| compound | symmetry | case | functional | computed smallest valence-to-conduction band gap at the same k-point [eV] |
|---|---|---|---|---|
| Cl<sub>6</sub>PoRb<sub>2</sub> (101) | I4/m, #87 | 11.9 Å film | BEEF-vdW | 3.683 |
| Mo<sub>2</sub>SeTe<sub>3</sub> | Cm, #8 | - | rVV10 | 0.925 |